Relaxed structures from a DFT study of SiCl4 adsorbed on Si-terminated C54-TiSi2(111) precovered with 13.2 F per nm²

They can include metastable forms and reference structures, such as a clean host or a free molecule. Learned potentials proposed many of the starting structures, and made any amorphous part.

A slab (Cl4F18Si49Ti24), relaxed in rev-vdW-DF2 with the first 30 atoms held:
95
Lattice="11.8869 0 0 -3.2621 11.4608 0 0 0 27.5" pbc="T T F"
Si 0.07 2.651 6
Si 6.014 2.651 6
Si 2.945 6.471 6
Si 8.889 6.471 6
Si -0.123 10.292 6
Si 5.82 10.292 6
Si 3.042 1.896 6.934
Si 8.986 1.896 6.934
Si -0.026 5.716 6.934
Si 5.917 5.716 6.934
Si 2.849 9.536 6.934
Si 8.792 9.536 6.934
Ti 5.072 0.384 7.256
Ti 11.016 0.384 7.256
Ti 2.004 4.204 7.256
Ti 7.947 4.204 7.256
Ti -1.065 8.024 7.256
Ti 4.879 8.024 7.256
Ti -0.968 3.448 8.19
Ti 4.975 3.448 8.19
Ti 1.907 7.269 8.19
Ti 7.85 7.269 8.19
Ti -1.162 11.089 8.19
Ti 4.782 11.089 8.19
Si 1.062 1.936 8.512
Si 7.005 1.936 8.512
Si 3.937 5.757 8.512
Si 9.88 5.757 8.512
Si 0.868 9.577 8.512
Si 6.812 9.577 8.512
Si 4.023 1.206 9.416
Si 9.951 1.198 9.408
Si 0.941 4.971 9.435
Si 6.875 5.047 9.413
Si 3.795 8.841 9.415
Si -2.123 8.857 9.429
Si -0.206 7.265 9.642
Si 2.944 3.442 9.748
Si 8.809 3.464 9.671
Si 5.761 7.307 9.672
Si 2.702 11.094 9.665
Si 8.642 11.088 9.704
Si 5.936 2.695 10.641
Si 0.029 2.673 10.721
Si 2.939 6.491 10.726
Si 8.847 6.496 10.71
Si -0.16 10.321 10.663
Si 5.802 10.338 10.768
Ti 7.928 1.151 10.939
Ti 1.994 1.135 10.952
Ti -1.094 4.923 10.996
Ti 4.89 4.974 11.016
Ti 1.793 8.744 10.954
Ti 7.751 8.79 10.992
Si 0.799 6.475 11.79
Ti 4.938 0.357 11.923
Ti -1.138 8.04 11.919
Si 3.68 10.341 11.898
Ti 10.915 0.356 11.979
Si 9.856 2.681 11.988
Ti 1.899 4.149 11.972
Ti 7.782 4.154 11.983
Si 6.825 6.571 11.987
Ti 4.743 8.023 11.956
Si -2.146 10.308 12.027
Si 4.059 2.7 12.206
Si 6.768 1.691 13.221
Si 1.82 1.629 13.313
F 10.496 1.93 13.424
Si 4.209 5.479 13.408
F 7.442 5.816 13.399
Si 7.234 9.23 13.414
Si -1.327 5.378 13.529
F 0.871 10.894 13.648
F 6.89 3.319 13.708
F -1.791 7.008 13.721
F 3.989 7.13 13.735
F 1.117 3.072 13.783
F 2.611 5.11 13.796
F 5.621 9.008 13.813
Si 0.213 9.313 13.821
F 7.249 10.883 13.848
F 1.591 8.604 14.293
F 9.451 4.614 14.433
F -0.07 5.391 14.538
F 7.414 1.051 14.553
F 7.952 8.621 14.704
F 2.102 1.027 14.764
F 4.936 5.041 14.761
F -0.596 9.508 15.189
Cl 4.688 1.938 16.293
Cl 7.439 3.715 16.941
Si 6.179 2.291 17.654
Cl 7.196 0.561 17.978
Cl 5.329 2.927 19.388

A slab (Cl4F18Si49Ti24), relaxed in rev-vdW-DF2 with the first 30 atoms held:
95
Lattice="11.8869 0 0 -3.2621 11.4608 0 0 0 27.5" pbc="T T F"
Si 0.07 2.651 6
Si 6.014 2.651 6
Si 2.945 6.471 6
Si 8.889 6.471 6
Si -0.123 10.292 6
Si 5.82 10.292 6
Si 3.042 1.896 6.934
Si 8.986 1.896 6.934
Si -0.026 5.716 6.934
Si 5.917 5.716 6.934
Si 2.849 9.536 6.934
Si 8.792 9.536 6.934
Ti 5.072 0.384 7.256
Ti 11.016 0.384 7.256
Ti 2.004 4.204 7.256
Ti 7.947 4.204 7.256
Ti -1.065 8.024 7.256
Ti 4.879 8.024 7.256
Ti -0.968 3.448 8.19
Ti 4.975 3.448 8.19
Ti 1.907 7.269 8.19
Ti 7.85 7.269 8.19
Ti -1.162 11.089 8.19
Ti 4.782 11.089 8.19
Si 1.062 1.936 8.512
Si 7.005 1.936 8.512
Si 3.937 5.757 8.512
Si 9.88 5.757 8.512
Si 0.868 9.577 8.512
Si 6.812 9.577 8.512
Si 4.001 1.201 9.418
Si 9.951 1.199 9.421
Si 0.952 5.007 9.415
Si 6.879 5.035 9.435
Si -2.117 8.827 9.447
Si 3.805 8.837 9.421
Si 8.827 3.47 9.65
Si 2.915 3.434 9.697
Si -0.162 7.233 9.7
Si 5.787 7.292 9.718
Si 2.699 11.091 9.663
Si 8.658 11.089 9.729
Si 5.919 2.716 10.584
Si 2.867 6.507 10.609
Si 0.043 2.664 10.724
Si -0.172 10.304 10.669
Si 8.804 6.473 10.83
Si 5.798 10.358 10.755
Ti 1.791 8.744 10.949
Ti 2.017 1.125 11.04
Ti 7.912 1.2 10.971
Ti -1.055 4.953 10.96
Ti 4.857 5.007 11.025
Ti 7.746 8.793 11.021
Ti 4.918 0.334 11.912
Ti 7.771 4.113 11.93
Ti 1.921 4.151 11.931
Ti -1.095 8.005 11.942
Ti 4.678 8.013 11.942
Si 3.688 10.38 11.896
Ti 10.919 0.379 12.005
Si 9.88 2.726 11.96
Si -2.161 10.288 12.03
Si 4.013 2.66 12.051
Si 0.94 6.457 12.1
Si 6.765 6.542 12.213
Si 6.597 1.831 13.207
Si 3.511 5.703 13.239
F 10.401 2.024 13.424
Si 10.308 5.37 13.379
Si 7.135 9.27 13.441
Si 1.744 1.6 13.59
F 6.598 3.492 13.606
F 3.537 7.361 13.616
F 0.955 10.792 13.629
F 1.347 3.257 13.776
F 8.8 4.783 13.827
F -1.843 7.004 13.759
F 5.544 8.889 13.832
F 6.936 10.931 13.762
F 6.902 6.499 13.856
Si 0.035 9.369 13.921
F 0.549 0.923 14.44
F 7.117 1.277 14.623
F 2.958 1.541 14.647
F -0.7 4.949 14.646
F 3.973 5.166 14.679
F 1.146 8.547 14.749
F 7.941 8.88 14.759
F -0.933 9.936 15.069
Cl 9.325 2.958 16.644
Cl 6.243 4.194 16.84
Cl 8.847 6.248 16.927
Si 8.163 4.41 17.479
Cl 8.233 4.243 19.505

A slab (Cl4F18Si49Ti24), relaxed in rev-vdW-DF2 with the first 30 atoms held:
95
Lattice="11.8869 0 0 -3.2621 11.4608 0 0 0 27.5" pbc="T T F"
Si 0.07 2.651 6
Si 6.014 2.651 6
Si 2.945 6.471 6
Si 8.889 6.471 6
Si -0.123 10.292 6
Si 5.82 10.292 6
Si 3.042 1.896 6.934
Si 8.986 1.896 6.934
Si -0.026 5.716 6.934
Si 5.917 5.716 6.934
Si 2.848 9.536 6.934
Si 8.792 9.536 6.934
Ti 5.072 0.384 7.256
Ti 11.016 0.384 7.256
Ti 2.004 4.204 7.256
Ti 7.947 4.204 7.256
Ti -1.065 8.024 7.256
Ti 4.878 8.024 7.256
Ti -0.968 3.448 8.19
Ti 4.975 3.448 8.19
Ti 1.907 7.269 8.19
Ti 7.85 7.269 8.19
Ti -1.162 11.089 8.19
Ti 4.782 11.089 8.19
Si 1.062 1.936 8.512
Si 7.005 1.936 8.512
Si 3.937 5.757 8.512
Si 9.88 5.757 8.512
Si 0.868 9.577 8.512
Si 6.812 9.577 8.512
Si 3.998 1.183 9.443
Si 9.965 1.183 9.424
Si 0.964 5.017 9.433
Si 6.878 4.98 9.42
Si -2.11 8.827 9.434
Si 3.825 8.84 9.423
Si 5.747 7.255 9.634
Si 2.899 3.414 9.677
Si 8.882 3.453 9.724
Si -0.144 7.25 9.698
Si 2.733 11.082 9.668
Si 8.637 11.081 9.727
Si 5.915 2.675 10.631
Si 2.822 6.508 10.648
Si -0.223 10.326 10.62
Si 0.012 2.656 10.686
Si 8.875 6.471 10.723
Si 5.716 10.301 10.774
Ti 7.745 8.742 10.91
Ti 7.949 1.19 10.961
Ti -1.022 4.973 11.041
Ti 4.828 4.972 10.952
Ti 1.798 8.825 10.997
Ti 2.014 1.143 11.093
Ti 4.94 0.349 11.849
Si 6.729 6.49 11.835
Ti 1.923 4.195 11.882
Ti -1.147 8.02 11.895
Ti 4.739 7.965 11.905
Ti 10.842 0.378 11.98
Ti 7.763 4.11 11.957
Si 9.916 2.713 12.101
Si -2.27 10.211 12.112
Si 3.713 10.362 12.226
Si 4.022 2.68 12.255
Si 0.931 6.466 12.327
Si 6.61 1.758 13.175
Si 3.634 5.669 13.234
Si 0.511 9.542 13.257
Si 10.12 5.488 13.417
F 1.801 1.212 13.47
F 3.57 7.375 13.54
F 8.779 10.695 13.546
F 6.619 3.43 13.598
F 0.959 3.482 13.644
F 0.568 11.224 13.558
Si 0.302 1.924 13.654
F 8.493 5.17 13.759
F -1.866 7.146 13.772
F 3.816 2.892 13.886
F 5.827 8.742 13.935
F 6.339 11.232 13.93
F 0.907 6.645 13.977
Si 5.076 10.198 14.11
F 7.343 1.298 14.555
F 4.323 5.358 14.651
F 1.177 9.166 14.674
F -1.147 4.912 14.774
F 0.005 1.752 15.21
F 4.669 10.226 15.636
Cl 4.822 0.597 16.609
Cl 6.01 3.691 16.866
Si 5.905 1.875 17.776
Cl 7.782 1.141 18.047
Cl 4.984 2.07 19.58

A slab (F18Si48Ti24), relaxed in rev-vdW-DF2 with the first 30 atoms held:
90
Lattice="11.8869 0 0 -3.2621 11.4608 0 0 0 27.5" pbc="T T F"
Si 0.07 2.651 6
Si 6.014 2.651 6
Si 2.945 6.471 6
Si 8.889 6.471 6
Si -0.123 10.292 6
Si 5.82 10.292 6
Si 3.042 1.896 6.934
Si 8.986 1.896 6.934
Si -0.026 5.716 6.934
Si 5.917 5.716 6.934
Si 2.849 9.536 6.934
Si 8.792 9.536 6.934
Ti 5.072 0.384 7.256
Ti 11.016 0.384 7.256
Ti 2.004 4.204 7.256
Ti 7.947 4.204 7.256
Ti -1.065 8.024 7.256
Ti 4.879 8.024 7.256
Ti -0.968 3.448 8.19
Ti 4.975 3.448 8.19
Ti 1.907 7.269 8.19
Ti 7.85 7.269 8.19
Ti -1.162 11.089 8.19
Ti 4.782 11.089 8.19
Si 1.062 1.936 8.512
Si 7.005 1.936 8.512
Si 3.937 5.757 8.512
Si 9.88 5.757 8.512
Si 0.868 9.577 8.512
Si 6.812 9.577 8.512
Si 4.002 1.201 9.418
Si 9.951 1.199 9.421
Si 0.952 5.006 9.416
Si 6.879 5.036 9.434
Si -2.117 8.826 9.446
Si 3.805 8.836 9.42
Si 8.826 3.471 9.649
Si 2.915 3.433 9.697
Si -0.162 7.233 9.701
Si 5.786 7.292 9.716
Si 2.7 11.091 9.662
Si 8.657 11.089 9.729
Si 5.919 2.715 10.584
Si 2.867 6.505 10.61
Si 0.044 2.665 10.727
Si -0.169 10.303 10.669
Si 8.805 6.472 10.83
Si 5.799 10.358 10.755
Ti 1.792 8.743 10.949
Ti 2.017 1.124 11.034
Ti 7.911 1.199 10.969
Ti -1.055 4.952 10.964
Ti 4.858 5.006 11.02
Ti 7.745 8.792 11.019
Ti 4.922 0.335 11.912
Ti 7.769 4.112 11.93
Ti 1.926 4.153 11.932
Ti -1.097 8.003 11.944
Ti 4.677 8.011 11.942
Si 3.689 10.378 11.895
Ti 10.923 0.379 12.009
Si 4.011 2.659 12.048
Si 9.876 2.723 11.956
Si -2.16 10.286 12.026
Si 0.938 6.457 12.1
Si 6.766 6.543 12.208
Si 6.603 1.832 13.208
Si 3.524 5.695 13.242
F 10.384 2.027 13.425
Si 10.303 5.357 13.387
Si 7.132 9.267 13.438
Si 1.74 1.595 13.576
F 6.589 3.493 13.606
F 3.537 7.354 13.615
F 0.958 10.79 13.626
F 1.343 3.25 13.773
F 8.794 4.772 13.833
F 6.909 6.5 13.85
F -1.843 6.991 13.765
F 5.543 8.883 13.829
F 6.929 10.927 13.759
Si 0.035 9.37 13.921
F 0.533 0.911 14.405
F 7.151 1.293 14.619
F 2.942 1.525 14.645
F -0.727 4.929 14.667
F 4.025 5.164 14.67
F 1.145 8.547 14.749
F 7.94 8.879 14.754
F -0.931 9.943 15.066
